Calculated properties

A C_i center in monoclinic hafnium(IV) oxide in P21/c (neutral charge state, defect density 1×10²⁰ cm⁻³) was studied in r2SCAN + T-matrix and Boltzmann transport (remark: this method missed its lab check; the host's anharmonic force constants fit less well than usual; its structure depends on the supercell's size), where its average phonon-defect scattering rate at 1.5 THz due to force-constant changes only equals 2.3 ns⁻¹, its average phonon-defect scattering rate at 2 THz due to force-constant changes only equals 6.3 ns⁻¹, its average phonon-defect scattering rate at 3 THz due to force-constant changes only equals 38 ns⁻¹, its average phonon-defect scattering rate at 4 THz due to force-constant changes only equals 64 ns⁻¹, its average phonon-defect scattering rate at 6 THz due to force-constant changes only equals 96 ns⁻¹ and its average phonon-defect scattering rate at 8 THz due to force-constant changes only equals 100 ns⁻¹.

The band of the bend of OH bonded to Hf and Si (one mode per cell) at the reacting site after the step O-H* + Hf(OEt)4 → O-Hf(OEt)3* + EtOH on α-cristobalite SiO2(101) with 4.9 single silanols per nm² (1.6 nm² cell) was studied in rev-vdW-DF2 (remark: not checked against measurements; the product may have lower forms), where its IR band intensity per simulation cell (electric field along the surface normal) equals 46 km/mol.

The reaction HCl(g) → HCl(surface, split or whole) on rearranged OH-terminated amorphous Ta2O5 after adsorption of 4.7 HCl/nm² (1.27 nm² slab cell) was studied in RPBE//r2SCAN+rVV10 (remark: not checked against measurements; a rebuilt layer, which a real surface needn't reach; one patch of a glass that a learned potential made; the starting surface has a lower form), where its cumulative average reaction energy up to this coverage, starting from zero equals -0.47 eV and its mean reaction energy between 3.1 nm⁻² and this coverage equals 0.02 eV.

Within HSE06 + one-dimensional multiphonon theory, a Cd_Sn center in cassiterite (tin(IV) oxide) (net magnetization 1 μB (q = -1), 0 μB (q = -2)) (remark: such values missed their lab check badly, and real capture can be far faster) is found to have a direct non-radiative multiphonon capture cross-section for electrons at 300 K, defect initially in charge state -1 of 4.5e-20 cm², a direct non-radiative multiphonon capture cross-section for electrons at 150 K, defect initially in charge state -1 of 7e-21 cm², a direct non-radiative multiphonon capture cross-section for electrons at 450 K, defect initially in charge state -1 of 1.9e-19 cm², a Cn (300 K, direct multiphonon capture, defect charge q = -1 before capture) of 1.1e-12 cm³/s and an Ea of the electron capture cross section around 300 K, defect initially in charge state -1 of 0.08 eV.

the 4H polytype of SiC (P6₃mc) with vanadium substituted for 2.78% of its carbon atoms (1.3×10²¹ dopants per cm³) (dopants neutral and periodically repeated, site with 4 Si nearest neighbours (hexagonal), cell held at the undoped r2SCAN lattice, Wyckoff site symmetry m, SOC off) was studied in TASK on r2SCAN geometries (remark: not checked against measurements; another form is close in energy, and other methods may prefer it), where its computed centroid of the lowest majority-spin V-d-derived gap state relative to E_VBM equals 0.45 eV, its computed bottom of the lowest majority-spin V d level in the gap (above the valence band edge) equals 0.27 eV, its computed top of the lowest V d in-gap level, majority spin, above the VBM equals 0.61 eV, its occupancy of the lowest-energy majority-spin V d level within the gap equals 100 % and its share on V of the lowest majority-spin V d level in the gap equals 49 %.

Within DD-RSH-CAM, a vanadium-for-aluminum substitution in rhombohedral lanthanum aluminium oxide is found to have a nearest-neighbor V-O distance (charge state -1) of 2.04 Å and a V off-site displacement, q = -1 of 0.00 Å.

A C atom (in a molecule with no bond to the surface; bonded to 2 H, N and C) of intact adsorbed BuNH2 on Si(100)-(2×1) with one OH and one H coadsorbed on each dimer in a non-alternating arrangement along the row (adsorbed at an areal density of 0.85/nm²) was studied in PBEsol ΔSCF on r2SCAN+rVV10 geometries (remark: the surface is metastable, as it has a lower form), where its C 1s core-level binding energy (CLBE, from the surface's pre-adsorption vacuum level, aligned to one measured peak) equals 290.42 eV.

A C atom (bonded to 2 C and O) of intact adsorbed acetylacetone (enol) on p(2×2) asymmetric-dimer phase of clean Si0.5Ge0.5(100) (adsorbed at an areal density of 0.82/nm²) was studied in r2SCAN+rVV10 (remark: one random arrangement of the alloy), where its minimum bond distance r_min(C–C) equals 1.34 Å, its upper end of the C–C bond-length range equals 1.49 Å, its C-O bond distance equals 1.38 Å and its height h above the top non-H atom of the adsorbate-free slab equals 2.0 Å.

Within binary-encounter-Bethe (BEB) theory on G0W0 levels//ωB97X-D3(BJ), gaseous W(CO)(NO) (name: carbonyl(nitrosyl)tungsten) (remark: not checked against measurements) is found to have a Maxwellian-averaged ionization rate coefficient at an electron temperature of 2 eV of 1.2e-15 m³/s, a Maxwellian-averaged ionization rate coefficient at an electron temperature of 3 eV of 6.4e-15 m³/s, a Maxwellian-averaged ionization rate coefficient at an electron temperature of 5 eV of 2.9e-14 m³/s and a Maxwellian-averaged ionization rate coefficient at an electron temperature of 10 eV of 1.1e-13 m³/s.

Within hybrid DFT (HSE06), the La_Al-H_i complex in alpha-aluminum(III) oxide (charge 0, spin 1/2, about C1 symmetry, nucleus: O with 3 Al at 1.82 to 1.94 Å, 1 H at 1.97 Å and 1 La at 2.15 Å, 1.97 Å from the atom with the most spin) (remark: this charge is never the stable one) is found to have a principal component of A(¹⁷O) with the smallest absolute value of -42.2 MHz, a ¹⁷O A-tensor eigenvalue of intermediate magnitude of -42.3 MHz, a largest-magnitude principal value of the ¹⁷O hyperfine tensor of -68.0 MHz and an A_iso^core(¹⁷O) of 5.95 MHz.

Within HSE06 on r2SCAN geometries, a Ga atom (bonded to 5 O at 1.83 to 2.04 Å) in amorphous In-Ga-O with In:Ga = 1:2 (defect-free quenched configuration #3) (remark: such values missed their lab check; a learned potential made the glass) is found to have a ⁷¹Ga C_Q of -20.1 MHz.

Within hybrid DFT (HSE06), an Au_Si center in 3C-carborundum in F-43m (spin-3/2 defect in the 0 charge state, nearly tetrahedral (Td) symmetry, 3C host) is found to have a total spin population on the Au atoms of 0.59 electrons, a total spin population on the C atoms of 2.15 electrons and a total spin population on the Si atoms of 0.26 electrons.

Within hybrid DFT (HSE06), a N_i center in zinc blende gallium monoarsenide in F-43m (net magnetization 1 μB (q = 0), 0 μB (q = -1)) (remark: such barriers missed their lab check, and real ones can be far lower) is found to have a ΔEb for electron capture, q = 0 (classical, from potential energy curves along the configuration coordinate) of 0.00 eV, a Marcus electron-capture barrier, q = 0 of 0.00 eV and a Marcus barrier for hole capture in charge state -1 of 0.15 eV.

the reaction Al(N(CH3)2)3* → Al(N(CH3)2)2* + N(CH3)2* on Al-terminated RuAl(100) precovered with 1.9 PF3 per nm² (slab cell with a surface area of 1.61 nm²) was studied in optB88-vdW//rev-vdW-DF2 (remark: the same calculation in rev-vdW-DF2 missed its lab check on clean surfaces' barriers; only an estimate, as no saddle converged; a reactant or product has no intact minimum), where its ETS − E(gas-phase reactant) equals -2.19 eV and its ΔEa,app (covered − clean), with gas-phase reference states equals 0.08 eV.

An H atom (neighbours Zn at 1.72 Å (which has 3 O), In at 1.99 Å (5 O); nearest O at 2.60 and 2.85 Å) at an O vacancy holding one H (charge 0; as H on metal; the missing O was bonded to 3 In and 1 Zn; nearest metals Zn at 1.8 Å, In at 2.2 Å, In at 2.4 Å, In at 2.4 Å and Ga at 3.7 Å) in am-InGaZnO4 was studied in LAK on r2SCAN geometries (remark: a learned potential made the glass; it may ionize in a larger cell; this form is never the stable one in HSE06), where its Ns↑ − Ns↓ in the atom's PAW sphere equals 0.022 electrons.

Within RPBE on rescaled r2SCAN geometries, N trapped at a vacancy of O in RuO2 in P42/mnm (remark: not checked against measurements; run without spin, though r2SCAN would give the crystal moments) is found to have a common logarithm of the vacancy content per matrix atom that puts half of the N in N–vacancy complexes at 100 °C of -68.0, a common logarithm of the vacancy content per matrix atom that puts half of the N in N–vacancy complexes at 400 °C of -37.5 and a common logarithm of the vacancy content per matrix atom that puts half of the N in N–vacancy complexes at 800 °C of -23.4.

An O atom (bonded to 3 Ga; 3.03 Å from the defect) at an O vacancy (charge 0; the missing O was bonded to 2 Ga and 1 Zn; nearest metals Zn at 1.5 Å, Ga at 1.9 Å, Ga at 2.4 Å, Zn at 3.2 Å and Zn at 3.4 Å) in amorphous Ga-Zn-O with Ga:Zn = 1:2 was studied in HSE06 on r2SCAN geometries (remark: such values missed their lab check; a learned potential made the glass), where its ¹⁷O C_Q equals 5.24 MHz.

Within r2SCAN+rVV10, charge-compensated La-doped tetragonal Hf0.25Zr0.75O2 (P42/nmc) with La on 6.25% of cation sites and vacancies on 1.56% of O sites (σ = 0, single SQS configuration, Zr23Hf7La2O63) (remark: not checked against measurements) is found to have a computed energy gap (counting any defect levels) of 4.43 eV.

An O atom (bonded to 4 In; 2.93 Å from the defect) at an O vacancy (charge 0; the missing O was bonded to 3 In and 1 Zn; nearest metals In at 1.7 Å, In at 2.2 Å, Zn at 2.3 Å, In at 2.7 Å and Zn at 3.4 Å) in amorphous In-Zn oxide (In:Zn = 2:1) was studied in DFT (r2SCAN) (remark: not checked against measurements; a learned potential made the glass; it may ionize in a larger cell; with the core hole its sign may differ), where its initial-state ΔBE(O 1s) vs. the O mean in the defect-free film equals -0.15 eV and its initial-state oxygen 1s core-electron binding energy minus that of the same atom without the defect equals -0.03 eV.

A C atom (bonded to H and 2 C, and to 2 Mo of the surface; one of 2 alike) of intact adsorbed CpH on adsorbate-free Mo (110) facet (adsorbed at an areal density of 0.89/nm²) was studied in r2SCAN on r2SCAN+rVV10 geometries, where its ground-state q_Bader(C) equals -0.33 e, its final-state Bader charge of C, including the core-hole charge equals -1.19 e and its number of electrons gained by the adsorbate on core-hole formation from Bader analysis, which overestimates the charge transfer equals 0.75.

Within HISS + one-dimensional multiphonon theory with HSE06 coupling, Ge on Si's site next to Ge on Si's site in β-Si3N4 in P63/m (net spin 1 μB at charge -1 and 0 μB at charge -2, in a metastable form at charge -1) (remark: it has rearranged away from the named sites; one charge is never the lowest (negative U); such values missed their lab check badly, and real capture can be far faster) is found to have a direct non-radiative multiphonon capture cross-section for electrons at 300 K, defect initially in charge state -1 of 8.6e-20 cm².

Within rev-vdW-DF2, the reaction Co(PF3)* → Co* + PF3* on Co/Si-terminated CoSi2(110) is found to have a TS Co···P distance (bond cleavage) of 2.35 Å, an abs(ν_imag) at the TS, rigid slab of 112 cm⁻¹, a net Bader charge on the adsorbate in the activated complex of -0.34 e and a zero-point energy correction to the forward activation energy of -0.03 eV.

Within rev-vdW-DF2, the reaction O2* → 2 O* on Ru(10-15) precovered with 1.2 dmbd per nm² (1.69 nm² cell, dmbd: 2,3-dimethylbutadiene) (remark: this method missed its lab check on clean surfaces' barriers; any barrier to entering the layer is left out) is found to have an ETS − E(gas-phase reactant) of -2.89 eV.

The reaction Ge-Se + H2S → Ge-SH + H-Se of one molecule with one Ge-Se bond in GeSe2 in non-crystalline form (attack on Ge bonded to 4 Se, cleaving one typical 2.39 Å bond to Se that bridges 2 Ge at 80°) was studied in r2SCAN+rVV10 (remark: a learned potential made the glass), where its ZPVE contribution to the reactant-complex energy (w.r.t. the infinitely separated molecule and glass) equals 0.07 eV, its zero-point energy correction to the transition-state energy relative to the free gas and the empty glass equals 0.04 eV and its reaction-energy zero-point correction ΔZPE (free gas and pristine glass as reference) equals 0.06 eV.